Simulation summary

Formula & Method & Remark & 298 K reaction enthalpy [kJ/mol] \\
\hline
reaction BBr₃(g) + Si₂Cl₆(g) → BBr₂SiCl₃(g) + SiBrCl₃(g) & PBE0-D3(BJ)//ωB97X-D3(BJ) & not checked against measurements & -6.1 \\